ZnTe (R3̄m, #166), nanosheet, 3 ML / HISS / mean electron mass 0.12 m_e